With PBEsol, we obtain for tetragonal ordered InP0.25As0.5Sb0.25 (I-4, tetragonal) (remark: without LO-TO splitting) an ω_max(Γ) of 292 cm-1. With r2SCAN+D3(BJ), we obtain for tetragonal ordered In0.2Al0.8P (I-4m2, tetragonal) (remark: without LO-TO splitting) an ω_max(Γ) of 479 cm-1. Calculations on CGe2Si5 (I-42m) (+0.75% shear strain between [110] and [001]) with GFN1-xTB (tight binding) (remark: without LO-TO splitting) yield an ω_max(Γ) of 517 cm-1. With PBEsol, we obtain for tetragonal Au4V (I4/mmm, tetragonal) (under biaxial strain of -1.5% in the (001) plane) (remark: without LO-TO splitting) an ω_max(Γ) of 250 cm-1. Calculations on Lu2ScZrP4 (P2/m) with PET-OMAD-S (machine-learned potential) (remark: without LO-TO splitting) yield an ω_max(Γ) of 335 cm-1. With HSE06, we obtain for A15 V3Pt (Pm-3n) (+1.5% uniaxial strain along [110], other dimensions held) (remark: without LO-TO splitting) an ω_max(Γ) of 277 cm-1. With r²SCAN, we obtain for MgSn4Se5 (R-3m) (+0.5% biaxial strain in the (0001) plane) (remark: without LO-TO splitting) an ω_max(Γ) of 229 cm-1. Calculations on trigonal Ca2N2Sr (P-3m1, trigonal) with PET-OMat-S+D3(BJ) (machine-learned potential) (remark: without LO-TO splitting) yield an ω_max(Γ) of 393 cm-1. With r²SCAN, we obtain for monoclinic AlBGaInP4 (Pm, monoclinic) (-3.6% uniaxial deformation along [001], cell otherwise fixed) (remark: without LO-TO splitting) an ω_max(Γ) of 671 cm-1. Calculations on tetragonal AuGe4Ni4PdRh2 (I4mm, tetragonal) (under biaxial strain of +0.8% in the (001) plane) with PET-OMAD-S (machine-learned potential) (remark: without LO-TO splitting) yield an ω_max(Γ) of 311 cm-1. With HSE06, we obtain for monoclinic Ag4AuCu (C2/m, monoclinic) (remark: without LO-TO splitting) an ω_max(Γ) of 170 cm-1. Calculations on GeTiO4 (P2/c) with PET-OMAD-S (machine-learned potential) (remark: without LO-TO splitting) yield an ω_max(Γ) of 777 cm-1. With SevenNet-0 (machine-learned potential), we obtain for rhombohedral Ba3Lu4O9 (R32, rhombohedral) (remark: without LO-TO splitting) an ω_max(Γ) of 667 cm-1. With PBEsol, we obtain for rhombohedral ordered Ga0.2Al0.8P0.2Sb0.8 (R3m, rhombohedral) (+3% biaxial (0001) strain at constant perpendicular cell length) (remark: without LO-TO splitting) an ω_max(Γ) of 397 cm-1. With PBEsol, we obtain for K2NiF4-type Ca2O4Si (under biaxial strain of -1% in the (100) plane) (remark: without LO-TO splitting) an ω_max(Γ) of 777 cm-1. Calculations on MoNi (Pmma) with r²SCAN (remark: without LO-TO splitting) yield an ω_max(Γ) of 253 cm-1. Calculations on tetragonal C5PbSi4 (I-4, tetragonal) with PBEsol (remark: without LO-TO splitting) yield an ω_max(Γ) of 808 cm-1. Calculations on orthorhombic O6P2Pd (Pmna, orthorhombic) (under uniaxial strain of +3% in the [100] direction) with PBEsol (remark: without LO-TO splitting) yield an ω_max(Γ) of 1160 cm-1. With PET-OMat-S (machine-learned potential), we obtain for monoclinic ordered Cd0.5Hg0.25Zn0.25Se (Cm, monoclinic) (remark: without LO-TO splitting) an ω_max(Γ) of 192 cm-1. With MACE-MPA-0 (machine-learned potential), we obtain for rhombohedral Au3SeTaTe3 (R3m, rhombohedral) (remark: without LO-TO splitting) an ω_max(Γ) of 223 cm-1. Calculations on FeTaCSe2 (P3m1) with HSE06+D3(BJ) (remark: without LO-TO splitting) yield an ω_max(Γ) of 696 cm-1. Calculations on rhombohedral N2SiZn (R3m, rhombohedral) with PBEsol (remark: without LO-TO splitting) yield an ω_max(Γ) of 1005 cm-1. With r²SCAN, we obtain for monoclinic ordered Zn0.5Cd0.5SnPAs (C2, monoclinic) (under uniaxial strain of +1% in the [001] direction) (remark: without LO-TO splitting) an ω_max(Γ) of 327 cm-1. Calculations on L12 Pt3Sn with HISS+SOC (remark: without LO-TO splitting) yield an ω_max(Γ) of 181 cm-1.